Calculated properties

According to r2SCAN, amorphous Si69N24H7 at 2.191 g/cm³ (remark: a learned potential made the glass) has an ε_s of 11.408. At the r2SCAN level, amorphous As49Se51 (remark: a learned potential made the glass) shows an ε_s of 11.989. At the r2SCAN level, a-Si–Sr–O–N (40.8 at.% Si, 2.1 at.% Sr, 4 at.% O and 53.1 at.% N) (remark: a learned potential made the glass) shows an ε_s of 8.548. At the r2SCAN+rVV10 level, a-SbSe (atomic ratio Sb:Se = 15:85) (remark: a learned potential made the glass) shows an ε(0) of 14.4. At the r2SCAN level, a-Si₂₇.₃B₇.₃O₆₅.₅ (remark: a learned potential made the glass) shows an ε_s of 3.696. According to r2SCAN, a-Hf₁₇.₇Si₁₅.₇O₆₆.₇ (remark: a learned potential made the glass) has an ε_s of 10.946. According to r2SCAN, a-Al₂₄.₂B₆.₃Zr₅.₅Ca₃.₆O₆₀.₄ (remark: a learned potential made the glass) has an ε_s of 10.328. At the r2SCAN level, a-GeSiSe (atomic ratio Ge:Si:Se = 43:20:37) (remark: a learned potential made the glass) shows an ε_s of 14.258. According to r2SCAN, amorphous Hf46La39Ta15 oxide (remark: a learned potential made the glass) has an ε_s of 22.887. At the r2SCAN level, a-B–Ca–Al–O–N (18.1 at.% B, 15.8 at.% Ca, 13.8 at.% Al, 29.3 at.% O and 23 at.% N) (remark: a learned potential made the glass) shows an ε_s of 8.993. According to r2SCAN, a-Si₂₅.₇Ca₁₁.₅O₆₂.₈ (remark: a learned potential made the glass) has an ε_s of 6.023. According to r2SCAN, amorphous Si69Sr31 oxynitride with 30% N (remark: a learned potential made the glass) has an ε_s of 9.111. According to r2SCAN, a-Hf₁₈.₅Sc₉.₄Si₃.₈Zr₃.₁O₆₅.₁ (remark: a learned potential made the glass) has an ε_s of 17.385. At the r2SCAN level, a-Ta₁₉.₃Zr₆.₆Si₄.₂O₆₉.₉ (remark: a learned potential made the glass) shows an ε_s of 15.616. At the r2SCAN level, amorphous Si52B34Mg14 oxide (remark: a learned potential made the glass) shows an ε_s of 4.701. At the r2SCAN level, a-Ta₁₅.₄Zr₁₅.₄O₆₉.₂ (remark: a learned potential made the glass) shows an ε_s of 21.719. According to r2SCAN+rVV10, amorphous Sb35Se38Te27 (remark: a learned potential made the glass) has an ε(0) of 42.0. According to r2SCAN, a-Hf₃₀.₃Si₃O₆₆.₇ (remark: a learned potential made the glass) has an ε_s of 17.717. According to r2SCAN, a-Ti₂₇.₁Si₅.₁Ba₁.₇O₆₆.₁ (remark: a learned potential made the glass) has an ε_s of 22.034. At the r2SCAN level, a-La₂₁.₄Hf₁₃.₃Si₂.₂O₆₃.₁ (remark: a learned potential made the glass) shows an ε_s of 21.900. According to r2SCAN, a-Al₂₇.₆Mg₁₅.₅O₅₆.₉ (remark: a learned potential made the glass) has an ε_s of 8.872. According to r2SCAN, amorphous Si76Al18B6 oxide (remark: a learned potential made the glass) has an ε_s of 4.313. According to r2SCAN, a-Hf–Sc–Zr–O–N (15.4 at.% Hf, 13.1 at.% Sc, 10 at.% Zr, 43.7 at.% O and 17.8 at.% N) (remark: a learned potential made the glass) has an ε_s of 24.384. According to r2SCAN, a-Si₂₇.₅Al₅.₃Na₂.₉O₆₄.₃ (remark: a learned potential made the glass) has an ε_s of 4.353. According to r2SCAN, amorphous B55C45 at 2.778 g/cm³ (remark: a learned potential made the glass) has an ε_s of 13.689. According to r2SCAN, amorphous Si90B10 oxynitride with 85% N (remark: a learned potential made the glass) has an ε_s of 7.765. At the r2SCAN level, amorphous Si46Te31S23 (remark: a learned potential made the glass) shows an ε_s of 9.726. At the r2SCAN level, amorphous As31Ge30Se39 (remark: a learned potential made the glass) shows an ε_s of 12.948. According to r2SCAN, a-GeTeS (atomic ratio Ge:Te:S = 36:39:25) (remark: a learned potential made the glass) has an ε_s of 17.824. At the r2SCAN level, a-Si₂₁.₇Al₈.₉B₅O₆₄.₃ (remark: a learned potential made the glass) shows an ε_s of 4.418. At the r2SCAN level, amorphous P8Se92 (remark: a learned potential made the glass) shows an ε_s of 8.884. According to r2SCAN, a-Hf–La–O–N (29 at.% Hf, 10.2 at.% La, 35.9 at.% O and 24.9 at.% N) (remark: a learned potential made the glass) has an ε_s of 23.350.